Simulation summary

Formula; experimental value; Functional; Remark; Stiffness matrix element C11 [GPa]; Stiffness matrix element C12 [GPa]; Stiffness matrix element C13 [GPa]; Stiffness matrix element C33 [GPa]; Stiffness matrix element C44 [GPa]; Stiffness matrix element C66 [GPa]
NaTl-type InLi; C11 55.89 GPa (single crystal, 293 K, ultrasonic), C12 41.69 GPa (single crystal, 293 K, ultrasonic), C44 26.66 GPa (single crystal, 293 K, ultrasonic); vdW-DF2; from a calculation that gave no moduli; 16.4; 26.5; 26.5; 16.4; 7.9; 7.9